Crystal & Space group & System & Theory & Remark & Formation energy [eV] \\
\hline
triclinic MnGa₂S₃Te & P1, #1 & neutral Ga-on-Te antisite defect (Ga_Te), 35-atom cell, from the pure elements & r2SCAN meta-GGA & - & 2.00 \\
tetragonal RhPdGa & I4mm, #107 & neutral Pd-on-Ga antisite defect (Pd_Ga), 27-atom cell, from the pure elements & BEEF-vdW & doubtful: it includes the strain energy of another functional's geometry & 1.75 \\
WMoAl2 & P4mm & neutral W-on-Mo antisite, 32-atom cell, from the pure elements & r2SCAN+SOC & - & 0.29 \\
MnC2N2S2 & P-1 & neutral S vacancy, 28-atom cell, from the pure elements & r2SCAN+rVV10 & - & 1.56 \\
orthorhombic ScRh₄Ga₃ & Pmmm, #47 & neutral vacant Ga site (Va_Ga) (next to 6 Ga and 8 Rh), 32-atom cell, from the pure elements & r2SCAN meta-GGA & - & 1.64 \\
IrCo6Ni5 & Cmmm & neutral Ni-on-Co antisite (next to 4 Co, 2 Ir and 6 Ni), 36-atom cell, from the pure elements & DFT (PBEsol) & - & -0.05 \\
tetragonal ScFeGe & P4/nmm, #129 & neutral vacant Sc site (Va_Sc), 24-atom cell, from the pure elements & DFT (PBEsol) & - & 3.29 \\
InSiS₃ & - & neutral vacant In site (Va_In) in a sheet, 30-atom cell, from the pure elements & r2SCAN meta-GGA & - & 2.02 \\
trigonal Sc₉Ga₃O₂ & P3̄m1, #164 & neutral vacant Sc site (Va_Sc) (13-fold site), 28-atom cell, from the pure elements & HSE06 hybrid DFT & doubtful: it includes the strain energy of another functional's geometry & 0.72 \\
tetragonal Sr₂Cu₄GaSn₃ & P4̄m2, #115 & neutral vacant Sn site (Va_Sn) (4-fold site), 30-atom cell, from the pure elements & HSE06 hybrid DFT & doubtful: it includes the strain energy of another functional's geometry & 1.44 \\
tetragonal TaPd₆Al & P4/mmm, #123 & neutral vacant Ta site (Va_Ta), 32-atom cell, from the pure elements & MACE-MPA-0 (machine-learned potential) & - & 2.44 \\
orthorhombic Mg₂ZnO₃ & Ama2, #40 & neutral vacant Zn site (Va_Zn), 24-atom cell, from the pure elements & DFT (PBEsol) & doubtful & 5.92 \\
rhombohedral Ti₅VAlC₃ & R3m, #160 & neutral Al-on-vanadium antisite defect (Al_V), 40-atom cell, from the pure elements & r2SCAN meta-GGA & doubtful & -1.88 \\
orthorhombic CaMgCu & Pbcm, #57 & neutral Ca interstitial (Caᵢ), 24-atom cell, from the pure elements & DFT-LDA & doubtful: it includes the strain energy of another functional's geometry & 1.93 \\
orthorhombic Ag₅Al & Pmmn, #59 & neutral vacant Ag site (Va_Ag) (site 2 of 3), 24-atom cell, Al-rich & optPBE-vdW & doubtful: it includes the strain energy of another functional's geometry & 0.48 \\
rhombohedral MnBi₂GeS₆ & R3, #146 & neutral vacant Bi site (Va_Bi) (site 1 of 2), 30-atom cell, from the pure elements & rMS-RPBEl & not the ground state; doubtful: it includes the strain energy of another functional's geometry & 1.28 \\